{"compound": "Co4Si7P", "space_group": "P-43m", "method": "DFT (PBEsol)", "resistivity of a square wire of width 8 nm at 300 K [μΩ·cm]": 25.4}
{"compound": "C5LiO2Ti6", "space_group": "R-3m", "method": "DFT (PBEsol)", "resistivity of a square wire of width 8 nm at 300 K [μΩ·cm]": 34.7}
{"compound": "Al4Be16Rh3Ru", "space_group": "P-43m", "method": "DFT (PBEsol)", "resistivity of a square wire of width 8 nm at 300 K [μΩ·cm]": 51.7}
{"compound": "Mg4PdCu", "space_group": "I422", "method": "DFT (PBEsol)", "resistivity of a square wire of width 8 nm at 300 K [μΩ·cm]": 18.4}
{"compound": "Co2Si2Y", "space_group": "I4/mmm", "method": "DFT (PBEsol)", "resistivity of a square wire of width 8 nm at 300 K [μΩ·cm]": 19.1}
{"compound": "Nb2CH", "space_group": "P3m1", "method": "DFT (PBEsol)", "resistivity of a square wire of width 8 nm at 300 K [μΩ·cm]": 23.8}
{"compound": "N3Sc4", "space_group": "R-3m", "method": "DFT (PBEsol)", "resistivity of a square wire of width 8 nm at 300 K [μΩ·cm]": 29.1}
{"compound": "CoNi2Si6", "space_group": "Immm", "method": "DFT (PBEsol)", "resistivity of a square wire of width 8 nm at 300 K [μΩ·cm]": 25.8}